Computed values

Calculations on TaNb7P8 [Cmm2] with HSE06 yield a DOS within ~0.4 eV of EF of 0.146 states/eV per atom.
With r2SCAN+SOC, we obtain for a Rh_Pd center in delafossite CoPdO2 (1 in 7) a DOS within ~0.4 eV of EF of 0.197 states/eV per atom.
With PBEsol, we obtain for Ni8LaCa3 [R3m, #160] a DOS within ~0.4 eV of EF of 0.769 states/eV per atom.
Calculations on Sn substituting for In in Mg4Pt2InAl [P-6m2] (1 in 4) with PBEsol (remark: doubtful) yield a DOS within ~0.4 eV of EF of 0.266 states/eV per atom.
Calculations on a neutral O_i center in Ag2Pd9Mo [P4/mmm, #123] (24-atom cell) with BEEF-vdW yield a DOS within ~0.4 eV of EF of 0.817 states/eV per atom.
Calculations on Nb2CP [P63/mmc] with r²SCAN yield a DOS within ~0.4 eV of EF of 0.322 states/eV per atom.
Calculations on Pt substituting for Nb in NbO [Pm-3m] (1 in 12) with HSE06 yield a DOS within ~0.4 eV of EF of 0.279 states/eV per atom.
With rev-vdW-DF2, we obtain for Ba2P [Cmce] a DOS within ~0.4 eV of EF of 0.573 states/eV per atom.
With mTASK, we obtain for InAg2Mg8 [Imm2, #44] a DOS within ~0.4 eV of EF of 0.254 states/eV per atom.
Calculations on Te substituting for As (site 1 of 2) in Sc6P2As3Sb [P-1] (1 in 9) with HSE06 yield a DOS within ~0.4 eV of EF of 0.115 states/eV per atom.
With r2SCAN+SOC, we obtain for Sc3HfCu2 [P4/mmm] a DOS within ~0.4 eV of EF of 0.904 states/eV per atom.
Calculations on a neutral V_Ir center (next to 12 Ir) in NiIr3 [P-6m2, #187] (36-atom cell) with r²SCAN yield a DOS within ~0.4 eV of EF of 1.285 states/eV per atom.
With HSE06, we obtain for a neutral V_Ti center (next to 8 Ti) in Ag2Ti3 [I4/mmm, #139] (25-atom cell) a DOS within ~0.4 eV of EF of 0.654 states/eV per atom.
With vdW-DF2, we obtain for a neutral Cu-on-Rh antisite (next to 4 Al and 4 Cu) in Rh5CuAl4 [P4/mmm] (40-atom cell) a DOS within ~0.4 eV of EF of 0.291 states/eV per atom.
With optB86b-vdW, we obtain for Pt7Rh4Ru [P-3m1, #164] a DOS within ~0.4 eV of EF of 1.545 states/eV per atom.
With PBEsol, we obtain for RhMgSr2O6 [I4/m, #87] (remark: not the ground state) a DOS within ~0.4 eV of EF of 0.499 states/eV per atom, a spin polarization near EF of -2.18 % and a max. atomic spin moment ms of 0.921 μB.